Simulation summary

DFT (r2SCAN) predicts that Y2C (space group R-3m) has a density of states within about 0.2 eV of the Fermi level of 0.778 states/eV per atom, a mean Fermi velocity of 2.336 10⁵ m/s, a Drude plasma energy (mean over directions) of 2.325 eV, a Drude plasma energy (in the basal plane) of 2.666 eV, a Drude plasma energy (along c) of 1.417 eV and a resistivity times mean free path, ρλ (mean over directions) of 21.28 10⁻¹⁶ Ω m².